First-principles data

With binary-encounter-Bethe (BEB) theory on Hartree-Fock orbitals with an ωB97M-V threshold, we obtain for gaseous BaH (name: barium monohydride) (remark: not checked against measurements; too low, as an outer core shell is left out) a total electron-impact ionization cross section at 8 eV of 3.64 Å², a total electron-impact ionization cross section at 10 eV of 5.51 Å², a total electron-impact ionization cross section at 12 eV of 6.86 Å², a total electron-impact ionization cross section at 15 eV of 8.11 Å², a total electron-impact ionization cross section at 20 eV of 9.01 Å² and a total electron-impact ionization cross section at 30 eV of 9.12 Å². With transition-state theory on rev-vdW-DF2//r2SCAN+rVV10, we obtain for tricarbonyl(trimethylenemethane)ruthenium adsorbed on a full inhibitor layer of 2,2,6,6-tetramethyl-3,5-heptanedione (enol) (bound by Hthd + NH2* → C11H19O2* + NH3; 1.7 per nm²) on amorphous Si3N4 with 4.3 NH2 and 4.3 NH per nm² (1.16 nm² cell, gas at 10 Pa) (remark: not checked against measurements; one patch of a glass that a learned potential made; the slab has a lower form; with estimated vibrations) a log10 of the equilibrium fractional coverage by the intact molecule, ignoring reactions (250 °C) of -10.1. Calculations on Se on O's site in monoclinic HfO2 (P21/c) (on the O site with 3 Hf neighbours at a mean 2.08 Å, net spin 0 μB at charge +2 and 1 μB at charge +1) with r2SCAN (remark: it has rearranged away from the named sites; one charge is never the lowest (negative U)) yield a mass-weighted displacement ΔQ between the charge states (+2/+1) of 5.35 amu^½ Å and a largest displacement of an atom between the charge states (+2/+1) of 0.41 Å. Calculations on an isolated neutral Br–Ru atom pair (lowest electronic state found, relative to the separated-atom limit) with scalar-relativistic r2SCAN (remark: not checked against measurements) yield an interaction energy (1.3 Å apart) of 43.78 eV, an interaction energy (1.4 Å apart) of 27.03 eV, an interaction energy (1.5 Å apart) of 16.12 eV, an interaction energy (1.6 Å apart) of 8.793 eV, an interaction energy (1.8 Å apart) of 0.963 eV and an interaction energy (2 Å apart) of -2.149 eV. With r2SCAN, we obtain for the W-doped (10-13)[1-210] symmetric tilt GB in hcp Ru (Ru substitutional site, 2.3 Å off the boundary plane, 1 solute/0.67 nm²) (remark: this method missed its lab check) a segregation energy from a substitutional site in bulk Ru (negative if bound) of -0.09 eV. Calculations on the gas-phase reaction NH3 + SiH(OSiH3)3 → H2 + Si(NH2)(OSiH3)3 (second reactant: a molecular model of a hydride; surface modeled: silica) with ωB97X-D3(BJ) yield a H-H distance (new bond in the first product) of 0.76 Å, a H-H Mayer bond order (new bond in the first product) of 1.00, a Si-N distance (new bond in the second product) of 1.70 Å, a Si-N Mayer bond order (new bond in the second product) of 1.31 and a Hirshfeld charge on the Si at the reaction site in the second product of 0.58 e. With ωB97X-D3(BJ), we obtain for the transition state of the gas-phase oxygen transfer Ru(C6H6) + N2O → RuO(C6H6) + N2 (triplet path, step 2 of 2) a N-O distance (bond that the reaction breaks) of 1.55 Å, a N-O Mayer bond order (bond that the reaction breaks) of 0.75, a Ru-O distance (bond that the reaction forms) of 1.98 Å and a Ru-O Mayer bond order (bond that the reaction forms) of 0.67. With r2SCAN+rVV10//rev-vdW-DF2, we obtain for Si2H6* decomposition to SiH3SiH2* and H* on the (111) face of rhodium carrying 1.9 acetylacetonate groups per square nanometer (1.57 nm² cell, acac: acetylacetonate) (remark: not checked against measurements; an adsorbed state may be short-lived; only a state on top of the layer, and a chemisorbed one may have been missed; it may split as it lands; a bond is so stretched that an adsorbate may be little more than its pieces; the slab's lower magnetic state isn't used) a reaction energy (each species adsorbed separately) of -4.84 eV. With r2SCAN+rVV10 with PBEsol's Born charges and ε∞, we obtain for perovskite PbHfO3 (stress-free, space group R3c, pseudocubic axes a ≤ b ≤ c, single domain at 0 K and fixed strain) (remark: not checked against measurements; seems to include a switch that may be irreversible; the cell is polar, so this may be a frozen ferroelectric's response) a permittivity between fields of ±1 MV/cm (along c) of 410, a polarization induced by 1 MV/cm (along c, in the stiffer sense) of 6.11 μC/cm², an energy density stored at 1 MV/cm (along c, in the stiffer sense) of 2.83 J/cm³, a polarization induced by 1 MV/cm (along c, in the softer sense) of 66.34 μC/cm² and an energy density stored at 1 MV/cm (along c, in the softer sense) of 6.23 J/cm³. With PBEsol on r2SCAN+rVV10 geometries, we obtain for a free-standing rutile (P42/mnm) TiO2(101) slab with 5 cation layers (adsorbate-free) (remark: not checked against measurements; these methods wrongly put other TiO2 phases below rutile) an energy relative to the bulk rutile (P42/mnm) phase of 366.9 meV per cation. With optB88-vdW//r2SCAN+rVV10, we obtain for (benzene)(1,3-cyclohexadiene)ruthenium adsorbed on a-SiO2 (4.1 OH/nm²) (1.45 nm² periodic slab model) (remark: not checked against measurements; one patch of a glass that a learned potential made; the slab has a lower form) a molecular adsorption energy (negative if bound) of -1.28 eV. Calculations on wurtzite Al0.83Sc0.17N with 2.08% La on the cation sublattice (σ = 0, single SQS configuration, Al39Sc8LaN48) with r2SCAN+rVV10 yield a longitudinal sound speed along c at open circuit of 9.60 km/s.